DFT results

When amorphous Si77La23 oxynitride with 23% N is calculated with a learned potential, the density is 3.545 g/cm³, the atomic number density is 71.936 atoms/nm³ and the cation coordination number (average) is 4.693.

We ran r²SCAN+rVV10 on amorphous Sb26Ge12S49Se13 (remark: a learned potential made the glass) and found that its density is 3.85 g/cm³.